Formula  Space group  System  Theory  Remark  Result
MoTaSe₃Te  Pmm2  -  optB86b-vdW  doubtful: the cell's symmetry or starting geometry may have kept it from a lower structure  near-Fermi-level density of states (DOS, window half-width ≈ 0.4 eV) 0.624 states/eV per atom
AgAsO₃  R-3  Li(Ag), 1 out of 8  PBEsol  -  ΔE_sub -3.47 eV
TiNaKF₆  P312  Oᵢ⁰, 27-atom simulation cell  HSE03  -  computed largest spacing between adjacent energy levels near the Fermi level 4.896 eV; computed E_LUMO − E_HOMO 4.896 eV
InAlS2Se  Cmc21  sheet, 1 layer  GW (G0W0 from PBE)  -  computed direct gap E_g,dir 3.647 eV
Ti3S5Te  P3m1  P substituting for Te, 1 in 4  rVV10  -  ΔE_sub 0.50 eV
Au₂Nb (001)  Cmcm  t_film = 4.8 Å  PBEsol  -  near-Fermi-level density of states (DOS, window half-width ≈ 0.2 eV) 0.430 states/eV per atom
NbPdGa  I4mm  (110) surface, 10.2 Å film  TM  -  near-Fermi-level density of states (DOS, window half-width ≈ 0.2 eV) 0.601 states/eV per atom
Co₆LiGe₆  P-31m  Al(Ge) (site 3 of 3), 1 out of 18  r2SCAN  -  ΔE_sub -0.11 eV
YCoSi  P4/nmm  neutral Si-on-Co antisite, 24-atom cell  HSE06  -  near-Fermi-level density of states (DOS, window half-width ≈ 0.4 eV) 0.374 states/eV per atom; spin polarization near E_F 8.43 %; total spin moment m_s of the cell 12.74 μB; largest local magnetic moment (spin contribution) 1.608 μB
Bi₂SbSe₃  P-3m1  As(Bi) (site 2 of 2), 1 out of 12  HSE06+D3(BJ)  -  ΔE_sub 0.91 eV
MnCu2Ga  Fm-3m  (110) surface, 4.1 Å film  PBEsol  -  net magnetization 1.05 μ_B/atom
Al₃GaMg₂O₈  R3m  Al(Mg)⁰ (4-fold site), 56-atom cell, chemical potentials of the pure elements  r2SCAN+rVV10  doubtful: it includes the strain energy of another functional's geometry  formation enthalpy 1.13 eV
MnP-type PdSi  Pnma  Li(Pd), 1 out of 16  PBEsol  -  near-Fermi-level density of states (DOS, window half-width ≈ 0.4 eV) 0.280 states/eV per atom
Cu4CoSi2S7  C2  -  HSE06  not the ground state  largest local magnetic moment (spin contribution) 2.560 μB
ordered Cd₀.₅Hg₀.₅S  Pmc2₁  As(S) (site 2 of 2), 1 out of 16  MACE-MPA-0+D3(BJ) (machine-learned potential)  -  ΔE_sub 1.42 eV
Sn₂HfS₆  P-31m  2D form, 1L  r2SCAN+D3(BJ)  -  valence band maximum below the vacuum level 7.19 eV
GaNb₂C MAX phase  -  Si(Ga), 1 out of 8  r2SCAN  -  ΔE_sub 0.12 eV
Co₂NbTe₃  P2₁/m  2D form, 2 monolayers  rVV10  -  net magnetization 0.35 μ_B/atom
hafnon (HfSiO₄)  -  Ru(Hf), 1 out of 8  SevenNet-0 (machine-learned potential)  -  ΔE_sub 9.76 eV
Cd2HgTe3  Cc  (010) surface, 20.7 Å film  PBEsol  -  computed bandgap energy 0.65 eV
VY₂AsO₈ (100)  I-4m2  t_film = 3.5 Å  vdW-DF-cx  -  computed bandgap energy 3.65 eV
Sr5Mg  P-62m  (10-10) surface, 6.1 Å film  TM  -  work function φ 2.67 eV
In₂Te₅  C2/m  2D form, 1L  LDA  doubtful: it includes the strain energy of another functional's geometry  ΔH_f -0.09 eV/atom
IrIn  C2/m  (100) surface, 12.0 Å film  r2SCAN+SOC  doubtful: it includes the strain energy of another functional's geometry  γ_surf 1.56 J/m2